Simulation summary

Q: What does HISS give for Si DB with Si_2O backbonding near the Al2O3/Si(001) interface (0.6 Å into the Si from interface 2, the lower (001) face of Si against Al2O3, total charge 0, reaction: Si• + HCl → Si-Cl + H) (remark: one path at one site in one model; the released atom ends up bonded, not free; an end point may not be fully relaxed; not checked against measurements)?
A: The energy of the initial state relative to the neutral dangling bond alone and HCl in the gas is 0.94 eV and the energy of the final state relative to the neutral dangling bond alone and HCl in the gas is -0.39 eV.

Task: estimate the HISS result for Si DB with Si_2O backbonding near the HfSiO4/Si(001) interface (0.7 Å into the Si from interface 1, the upper (001) face of Si against HfSiO4, total charge 0, reaction: among the atoms of Si• + HCl, a step that breaks O-Hf and O-H and forms Si-H and Si-Cl) (remark: one path at one site in one model; the start was held apart, and is no minimum; not checked against measurements).
Answer: energy of the initial state relative to the neutral dangling bond alone and HCl in the gas 0.82 eV